At the r²SCAN level, a two-dimensional crystal of CdV2Cl6 (C2/m) (2 layers) (remark: not the ground state) shows an electron affinity of 3.20 eV.
According to r²SCAN, the (001) surface of FePt2 (I4/mmm) (22.6 Å film) has a work function of 5.10 eV.
At the OFR2 level, a neutral Ir-on-Al antisite in CaIrAl4Si2 (P4/mmm) (32-atom cell, from the pure elements) (remark: doubtful: it includes the strain energy of another functional's geometry) shows a formation energy of 0.14 eV.
At the r²SCAN+SOC level, the Ga(Pt) defect (next to 3 Cu and 9 Pt) in CuPd2Pt6 (P-6m2) (16.7% Ga) shows a density of states within about 0.4 eV of the Fermi level of 0.975 states/eV per atom.